Simulation summary

orthorhombic CdMg2O3 (Immm) | HSE06 | volume 10.7 Å³ per atom